Simulation summary

At the RPBE//r2SCAN+rVV10 level, the reaction Hf* + 4 Cl* + 3 CH3SH(g) → Hf vacancy + HfCl(SCH3)3(g) + 3 HCl(g) at a top Hf atom (originally bonded to 4 O and 3 Cl) on chlorinated monoclinic HfO2(-111), with 9.2 Cl per nm² (1.31 nm² cell) (remark: r2SCAN+rVV10 missed its lab check on which materials etch; includes the strain of a crowded layer; may include a rearrangement of the surface) shows an energy change of the overall reaction per etched atom of -0.23 eV.

At the rev-vdW-DF2//r2SCAN+rVV10 level, the reaction Mn* + 2 Cl* + HI(g) → Mn vacancy + MnClI(g) + HCl(g) at a top Mn atom (originally bonded to 5 Cl) on MnCl₂(10-14) slab (surface area of 1.58 nm² per cell) (remark: r2SCAN+rVV10 missed its lab check on which materials etch) shows an energy change of the overall reaction per etched atom of 2.22 eV.

At the HSE06-D3(BJ)//r2SCAN+rVV10 level, the reaction Zr* + 4 F* + 2 H2O(g) → Zr vacancy + ZrF2(OH)2(g) + 2 HF(g) at a top Zr atom (originally bonded to 6 F) on β-ZrF4(100) (1.54 nm² cell) (remark: r2SCAN+rVV10 missed its lab check on which materials etch) shows an energy change of the overall reaction per etched atom of 4.11 eV.

At the RPBE//r2SCAN+rVV10 level, the etch reaction ZnCl2(s) + 2 Htfac(g) → Zn(tfac)2(g) + 2 HCl(g) (tfac = trifluoroacetylacetonate) of solid ZnCl₂ [Pna21] (remark: only r2SCAN+rVV10 has a lab check's verdict) shows an energy change of the overall reaction per etched atom of 1.09 eV.

At the r2SCAN+rVV10 level, the reaction Al* + 3 F* + 2 CH3SH(g) → Al vacancy + AlF(SCH3)2(g) + 2 HF(g) at a top Al atom (originally bonded to 6 F) on α-AlF₃(01-12) at the hexacoordinated surface site (surface area of 1.92 nm² per cell) (remark: this method missed its lab check on which materials etch) shows an energy change of the overall reaction per etched atom of 7.25 eV.

At the r2SCAN+rVV10 level, the etch reaction ZrF4(s) + 2 Htfac(g) → ZrF2(tfac)2(g) + 2 HF(g) (tfac = trifluoroacetylacetonate) of bulk ZrF4 [C2/c] shows an energy change of the overall reaction per etched atom of 2.18 eV.